DFT results

Compound	Case	Functional	Remark	Result
O vacancy decorated with 2 H atoms in the interfacial region of Al$_2$O$_3$ on GaN(0001)	Al$_2$O$_3$/GaN interface #1 (Ga-polar, (0001)), 0.8 Å on the amorphous Al$_2$O$_3$ side	HSE06	one site in one model; one charge is only metastable; this method missed its lab check	thermodynamic charge transition level ε(+2/+1) referenced to the GaN valence band maximum 3.94 eV
nitrogen vacancy near the interface of (0001)-oriented GaN with Al$_2$SiO$_5$	0.8 Å deep in GaN, interface 2, N-face (000$\bar{1}$) GaN/Al$_2$SiO$_5$	HSE06	one site in one model; one charge is only metastable; includes a wider rearrangement of the stack; this method missed its lab check	thermodynamic charge transition level ε(+1/0) referenced to the GaN valence band maximum 3.48 eV; thermodynamic charge transition level ε(+1/-1) referenced to the GaN valence band maximum 3.41 eV; thermodynamic charge transition level ε(0/-1) referenced to the GaN valence band maximum 3.33 eV
interstitial hydrogen near the interfaces of SiO$_2$ with the two polar faces of GaN	amorphous SiO$_2$ side of interface 1, 1.8 Å in, GaN Ga face (0001), bonds to 1 O when q = +1, to 1 Si when q = -1	HSE06	one site in one model; one charge is only metastable; includes a wider rearrangement of the stack; the H stays a proton, with its electrons on the stack's own atoms; its depth differs with its charge; this method missed its lab check	thermodynamic charge transition level ε(+1/0) referenced to the GaN valence band maximum 3.39 eV; CTL (+1/0) depth below the GaN CBM -0.18 eV; +1/0 trap level above the valence band edge of amorphous SiO$_2$ 4.44 eV; E$_C$ − E$_t$ (+1/0, a-SiO$_2$) 3.03 eV
V_Ga near the HfO$_2$/(0001)-oriented GaN interface	1.6 Å into the GaN from interface 2 (N-face (000$\bar{1}$) GaN against HfO$_2$), site bonded to 4 N	TASK	one site in one model; a metastable level in HSE06; includes a wider rearrangement of the stack; not converged with the cell's size; the same calculation in HSE06 missed its lab check	thermodynamic charge transition level ε(+3/+2) referenced to the GaN valence band maximum 0.51 eV; thermodynamic charge transition level ε(0/-3) referenced to the GaN valence band maximum 1.84 eV; thermodynamic charge transition level ε(-1/-2) referenced to the GaN valence band maximum 2.58 eV; thermodynamic charge transition level ε(-2/-3) referenced to the GaN valence band maximum 1.02 eV
V_N–H pair near the Si$_3$N$_4$/GaN heterointerface on the polar faces	Si$_3$N$_4$/GaN interface #2 (N-polar, (000$\bar{1}$)), 1.4 Å on the amorphous Si$_3$N$_4$ side	TASK	one site in one model; one charge is only metastable; the passivant doesn't stay bonded at the defect; the same calculation in HSE06 missed its lab check	thermodynamic charge transition level ε(+1/0) referenced to the GaN valence band maximum 0.36 eV
an Al vacancy near the interface of pseudomorphic Al0.5Ga0.5N on GaN(0001)	4.1 Å into the Al0.5Ga0.5N from interface 1, the Ga face, (0001), of GaN against Al0.5Ga0.5N, at a site bonded to 4 N	TASK	one site in one model; one charge is only metastable; the defect moves or rebonds away from this site; not converged with the cell's size; the same calculation in HSE06 missed its lab check	thermodynamic charge transition level ε(+4/+3) referenced to the GaN valence band maximum -0.48 eV
Al vacancy near the heterointerface of Al$_{0.25}$Ga$_{0.75}$N grown pseudomorphically on GaN(0001)	in Al$_{0.25}$Ga$_{0.75}$N, 6.1 Å from interface 2 (GaN (000$\bar{1}$), N face, against Al$_{0.25}$Ga$_{0.75}$N), 4 N neighbours	HISS	one site in one model; a metastable level in HSE06; the defect moves or rebonds away from this site; a broken-symmetry spin state; the same calculation in HSE06 missed its lab check	thermodynamic charge transition level ε(+2/+1) referenced to the GaN valence band maximum 0.37 eV